Simulation summary

Q: What does DFT-PBEsol give for orthorhombic Ag₂TeS₂Se [Cmc2₁]?
A: The calculated energy band gap is 0.96 eV.